Formula  System  Functional  Remark  Result
amorphous InGaZnO4 cooled from the melt at 270 K/ps  Zn atom (bonded to 3 O; to 4 O without the defect; 1.87 Å from the defect) at an O vacancy (charge 0; the missing O was bonded to 1 Ga and 2 Zn; nearest metals Ga at 1.5 Å, Zn at 1.7 Å, Zn at 1.9 Å, Ga at 2.7 Å and Ga at 2.7 Å)  HSE06 on r²SCAN geometries  such values missed their lab check; a learned potential made the glass; includes a lasting rearrangement of the glass  C_Q(⁶⁷Zn) 27.7 MHz
a-Ga-Zn-O (cation ratio Ga:Zn = 1:5)  Zn atom (bonded to 4 O; 3.32 Å from the defect) at an O vacancy holding one H (charge -1; as H on metal; the missing O was bonded to 1 Ga and 3 Zn; nearest metals Zn at 1.4 Å, Zn at 1.9 Å, Zn at 2.0 Å, Ga at 2.3 Å and Zn at 3.3 Å)  r2SCAN  such values missed their lab check; a learned potential made the glass; it may ionize in a larger cell; metals trap two of the electrons, and in HSE06 such forms are almost never as stable as charge +1  C_Q(⁶⁷Zn) 20.0 MHz; asymmetry parameter η of the electric field gradient tensor 0.69
amorphous In-Ga-Zn-O (In:Ga:Zn = 1:1:2)  Zn atom (bonded to 4 O; to 5 O without the defect; 3.99 Å from the defect) at an O vacancy holding two H (charge 0; as two H on metals; the missing O was bonded to 2 In and 2 Zn; nearest metals Zn at 2.1 Å, Zn at 2.2 Å, In at 2.2 Å, In at 2.5 Å and Zn at 3.5 Å)  HSE06 on r²SCAN geometries  such values missed their lab check; a learned potential made the glass  C_Q(⁶⁷Zn) -19.0 MHz
a-In-Zn-O (cation ratio In:Zn = 1:3)  Zn atom (bonded to 4 O; to 5 O without the defect; 2.75 Å from the defect) at an O vacancy holding one H (charge -1; as H on metal; the missing O was bonded to 1 In and 3 Zn; nearest metals In at 1.4 Å, Zn at 1.8 Å, Zn at 2.1 Å, Zn at 2.7 Å and Zn at 3.3 Å)  LAK on r²SCAN geometries  such values missed their lab check; a learned potential made the glass; it may ionize in a larger cell; metals trap two of the electrons, and in HSE06 such forms are almost never as stable as charge +1; the sign means little, as η is near 1  C_Q(⁶⁷Zn) -21.1 MHz
a-In-Zn-O (cation ratio In:Zn = 1:1)  Zn atom (neighbours O at 1.93, 1.95 and 2.06 Å; H at 1.71 Å; nearest metal Zn at 2.97 Å; 1.71 Å from the defect) at an O vacancy holding one H (charge -1; as H on metal; the missing O was bonded to 1 In and 3 Zn; nearest metals Zn at 1.8 Å, Zn at 2.1 Å, In at 2.2 Å, Zn at 2.4 Å and Zn at 3.3 Å)  LAK on r²SCAN geometries  such values missed their lab check; a learned potential made the glass; it may ionize in a larger cell; metals trap two of the electrons, and in HSE06 such forms are almost never as stable as charge +1  C_Q(⁶⁷Zn) -17.5 MHz; asymmetry parameter η of the electric field gradient tensor 0.85